DFT results

## SnPtS4 in P-3m1, +1% biaxial strain in the (0001) plane
r2SCAN+rVV10 results
energy relative to the unstrained cell: 2.467 meV/atom
mean in-plane stress, positive in tension: 1.869 GPa

## AlGaIn4N6 in No. 8
r²SCAN results
lattice constant a: 5.908 Å
lattice constant b: 10.25 Å
lattice constant c: 5.484 Å
density: 6.397 g/cm³
mean distance to the nearest neighbour: 1.998 Å
β of the conventional cell: 90.05 °

## AlAsGaN in No. 156
PBE results
volume: 17.2 Å³/atom

## Ge2SeTe in No. 11
HSE06 results
calculated band gap: 0.95 eV

## Mg14SbZn in No. 187
SevenNet-l3i5 (machine-learned potential) results
energy of formation: -0.03 eV/atom

## Si2Sn in No. 12
PBE0@PBE results
calculated smallest direct gap: 1.744 eV

## Cd2Hg3Se2Te3 in Imm2, +3% biaxial strain in the (001) plane
PET-OMat-S (machine-learned potential) results
volume: 34.7 Å³/atom

## Cu6InSn in No. 25
PBE results
energy of formation: 0.26 eV/atom

## AlAsGaSb in No. 156, ε_biax = +2% in the (0001) plane
LDA results
volume: 25.7 Å³/atom

## In4SSe2Te in No. 156
PBE+D3(BJ) results
energy of formation: -0.43 eV/atom

## FeS, two-dimensional crystal
PBEsol results
work function: 4.89 eV

## CoFe in No. 65
MS2 results
density of states within about 0.2 eV of the Fermi level: 0.526 states/eV per atom
mean Fermi velocity: 5.430 10⁵ m/s
spin polarisation near the Fermi level: -42.40 %
largest spin moment on one atom: 2.629 μB
experiment: CoFe (Pm-3m): ordered moment = 2.9 μB (for Fe)